Simulation summary

When trigonal Ni$_2$PtAl$_3$ (P3m1) is calculated with mBEEF, the density of states within about 0.2 eV of the Fermi level is 0.460 states/eV per atom.